Computed values

Fluorine on the oxygen site in α-Al2O3 (charge 0, spin 1/2, about C2 symmetry, nucleus: Al with 6 O at 1.82 to 1.99 Å, 2.76 Å from the atom with the most spin, mean of 2 alike) was studied in HSE06 hybrid DFT (remark: this charge is never the stable one), where its quadrupole coupling eQVzz/h of ²⁷Al equals -3.64 MHz, its field-gradient asymmetry η equals 0.84, its net spin on the atom (in its Voronoi cell) equals 0.009 electrons, its net s spin on the atom (in its PAW sphere) equals 0.004 electrons, its net p spin on the atom (in its PAW sphere) equals 0.003 electrons and its net d spin on the atom (in its PAW sphere) equals 0.001 electrons.

A complex of a vacancy on the nitrogen sublattice and a vacancy on the aluminum sublattice in w-AlN (charge +3, spin 3/2, about Cs symmetry, nucleus: Al with 4 N at 1.87 to 1.90 Å, 1.9 Å from the atom with the most spin, mean of 2 alike) was studied in r²SCAN on HSE06 geometries (remark: a state with opposed spins is lower; the ground state is unsure), where its quadrupole coupling eQVzz/h of ²⁷Al equals 3.88 MHz and its net spin on the atom (in its Voronoi cell) equals 0.000 electrons.

Within DD-PBE0 on HSE06 geometries, a complex of a monovacancy and a substitutional aluminum dopant in Si-I (charge -1, spin 1, about D3d symmetry, nucleus: Al with 6 Si at 2.74 to 2.76 Å, part of the defect, 2.74 Å from the atom with the most spin) (remark: the ground state is unsure) is found to have a quadrupole coupling eQVzz/h of ²⁷Al of 1.92 MHz and a net spin on the atom (in its Voronoi cell) of 0.044 electrons.